- FePdPt₂ intermetallic [#160]: DFT (r2SCAN) average interband ε₂ between 800 and 2500 nm 48
- NiPt2 [Immm]: DFT (r2SCAN) average interband ε₂ between 800 and 2500 nm 49
- titanium zinc germanide Ti₄ZnGe₇ [#119]: DFT (r2SCAN) average interband ε₂ between 800 and 2500 nm 34
- Ba₂Mg₄Sn₃Bi intermetallic [#115]: DFT (r2SCAN) average interband ε₂ between 800 and 2500 nm 8.2
- Y₂Ga₅ intermetallic [#12]: DFT (r2SCAN) average interband ε₂ between 800 and 2500 nm 23
- MgAu₅Al intermetallic [#123]: DFT (r2SCAN) average interband ε₂ between 800 and 2500 nm 43
- Zr2CuAl5 [Pbam]: DFT (r2SCAN) average interband ε₂ between 800 and 2500 nm 20
- D8₈ Mn₅Si₃: DFT (r2SCAN) average interband ε₂ between 800 and 2500 nm 29
- calcium magnesium iridium germanide CaMgIrGe₂ [#119]: DFT (r2SCAN) average interband ε₂ between 800 and 2500 nm 30
- Mg₁₅Al intermetallic [#187]: DFT (r2SCAN) average interband ε₂ between 800 and 2500 nm 79
- TiPd₅Au₂ intermetallic [#139]: DFT (r2SCAN) average interband ε₂ between 800 and 2500 nm 54
- Sc2Ir12P7 [P-6]: DFT (r2SCAN) average interband ε₂ between 800 and 2500 nm 23